{"formula": "substitutional Mg on the Zr site in amorphous Cu50Zr50", "case": "avg. over sites", "xc": "PBEsol on r2SCAN geometries", "remark": "not checked against measurements; a learned potential made the glass; only 1 site gave a value; sites were chosen for an easy hop of the host's atom", "binding energy to a neighbouring Zr vacancy (positive if they attract) [eV]": -0.07, "barrier to hop into a neighbouring Zr vacancy [eV]": 0.36}